{"formula": "orthorhombic K2 O10 Si4 Zn1", "sg": "P212121, orthorhombic", "xc": "r2SCAN", "⟨V_Bader⟩(K) [Å^3]": 21.3, "⟨V_Bader⟩(Zn) [Å^3]": 11.2, "⟨V_Bader⟩(Si) [Å^3]": 2.8, "⟨V_Bader⟩(O) [Å^3]": 18.1}
{"formula": "orthorhombic Sc-Ag-Au compound ScAgAu2", "sg": "Pmmn, orthorhombic", "xc": "r2SCAN", "⟨V_Bader⟩(Sc) [Å^3]": 10.5, "⟨V_Bader⟩(Ag) [Å^3]": 17.4, "⟨V_Bader⟩(Au) [Å^3]": 22.1}
{"formula": "tetragonal Ca-Sc-Pt compound CaSc3Pt4", "sg": "P4/mmm, tetragonal", "xc": "r2SCAN", "⟨V_Bader⟩(Ca) [Å^3]": 13.2, "⟨V_Bader⟩(Sc) [Å^3]": 9.9, "⟨V_Bader⟩(Pt) [Å^3]": 26.4}
{"formula": "U3HfSb5", "sg": "P63/mcm", "xc": "r2SCAN+rVV10", "⟨V_Bader⟩(U) [Å^3]": 22.7, "⟨V_Bader⟩(Hf) [Å^3]": 16.0, "⟨V_Bader⟩(Sb) [Å^3]": 29.7}
{"formula": "tetragonal Gd2Sc2Ga2O (gadolinium scandium gallium oxide)", "sg": "I4/mmm, tetragonal", "xc": "r2SCAN", "⟨V_Bader⟩(Gd) [Å^3]": 20.9, "⟨V_Bader⟩(Sc) [Å^3]": 11.4, "⟨V_Bader⟩(Ga) [Å^3]": 33.5, "⟨V_Bader⟩(O) [Å^3]": 12.2}
{"formula": "hexagonal HfSnAs2 (hafnium tin arsenide)", "sg": "P-6m2, hexagonal", "xc": "r2SCAN", "⟨V_Bader⟩(Hf) [Å^3]": 14.6, "⟨V_Bader⟩(Sn) [Å^3]": 23.2, "⟨V_Bader⟩(As) [Å^3]": 27.3}
{"formula": "tetragonal La-Zr-Au-Al compound La2ZrAu3Al4", "sg": "P-4m2, tetragonal", "xc": "r2SCAN", "⟨V_Bader⟩(La) [Å^3]": 23.0, "⟨V_Bader⟩(Zr) [Å^3]": 18.3, "⟨V_Bader⟩(Au) [Å^3]": 33.7, "⟨V_Bader⟩(Al) [Å^3]": 12.8}
{"formula": "orthorhombic ScPtGaSi (scandium platinum gallium silicide)", "sg": "Amm2, orthorhombic", "xc": "r2SCAN", "⟨V_Bader⟩(Sc) [Å^3]": 11.0, "⟨V_Bader⟩(Pt) [Å^3]": 23.3, "⟨V_Bader⟩(Ga) [Å^3]": 15.2, "⟨V_Bader⟩(Si) [Å^3]": 15.2}
{"formula": "C4H32N2O20P4Zn", "sg": "P-1", "xc": "r2SCAN+rVV10", "⟨V_Bader⟩(N) [Å^3]": 12.5, "⟨V_Bader⟩(H) [Å^3]": 2.7, "⟨V_Bader⟩(Zn) [Å^3]": 8.7, "⟨V_Bader⟩(C) [Å^3]": 9.5, "⟨V_Bader⟩(P) [Å^3]": 3.4, "⟨V_Bader⟩(O) [Å^3]": 17.5}
{"formula": "orthorhombic Sc-In-Al compound Sc2InAl2", "sg": "Cmmm, orthorhombic", "xc": "r2SCAN", "⟨V_Bader⟩(Sc) [Å^3]": 12.9, "⟨V_Bader⟩(In) [Å^3]": 30.7, "⟨V_Bader⟩(Al) [Å^3]": 21.4}
{"formula": "CoFeS4", "sg": "P21/c", "xc": "r2SCAN", "⟨V_Bader⟩(Co) [Å^3]": 9.7, "⟨V_Bader⟩(Fe) [Å^3]": 9.3, "⟨V_Bader⟩(S) [Å^3]": 15.7}
{"formula": "Pt6ZnAl", "sg": "P4/mmm", "xc": "r2SCAN", "⟨V_Bader⟩(Pt) [Å^3]": 17.2, "⟨V_Bader⟩(Zn) [Å^3]": 9.8, "⟨V_Bader⟩(Al) [Å^3]": 4.9}
{"formula": "ZrTa5Nb4", "sg": "P4/mmm", "xc": "r2SCAN", "⟨V_Bader⟩(Zr) [Å^3]": 16.7, "⟨V_Bader⟩(Ta) [Å^3]": 19.9, "⟨V_Bader⟩(Nb) [Å^3]": 17.3}
{"formula": "rhombohedral Hf-Nb-Be compound HfNb2Be9", "sg": "R-3m, rhombohedral", "xc": "r2SCAN", "⟨V_Bader⟩(Hf) [Å^3]": 14.7, "⟨V_Bader⟩(Nb) [Å^3]": 16.3, "⟨V_Bader⟩(Be) [Å^3]": 9.2}
{"formula": "tetragonal Hf-Ti-Au-In compound HfTiAuIn", "sg": "P4mm, tetragonal", "xc": "r2SCAN", "⟨V_Bader⟩(Hf) [Å^3]": 16.4, "⟨V_Bader⟩(Ti) [Å^3]": 12.3, "⟨V_Bader⟩(Au) [Å^3]": 23.5, "⟨V_Bader⟩(In) [Å^3]": 24.4}
{"formula": "tetragonal Y-Cu compound Y5Cu3", "sg": "P4/mmm, tetragonal", "xc": "r2SCAN", "⟨V_Bader⟩(Y) [Å^3]": 21.8, "⟨V_Bader⟩(Cu) [Å^3]": 28.2}